monoclinic SnTiF<sub>6</sub> (C2/c, #15) / r2SCAN / ν of the strongest IR band: 495 cm⁻¹ / integrated intensity of the strongest infrared absorption band: 920 km/mol / infrared intensity sum: 4764 km/mol / largest ω<sub>LO</sub> among the polar modes: 696 cm⁻¹
monoclinic FeSr<sub>2</sub>SbO<sub>6</sub> (C2/m, #12) / r²SCAN+U and HSE06 / ν of the strongest IR band: 256 cm⁻¹ / integrated intensity of the strongest infrared absorption band: 1374 km/mol / infrared intensity sum: 9342 km/mol / largest ω<sub>LO</sub> among the polar modes: 752 cm⁻¹